First-principles data

Within PW91, the Ga₂InN₃ (110) surface (space group Cmc2₁) (9.9-Å-thick slab) (remark: doubtful: it includes the strain energy of another functional's geometry) is found to have an E_surf of 1.68 J/m².
the Zn₃CdMgS₅ (11-20) surface (space group R3m) (5.8-Å-thick slab) was studied in revPBE+D3(BJ) (remark: doubtful: it includes the strain energy of another functional's geometry), where its E_surf equals 0.85 J/m².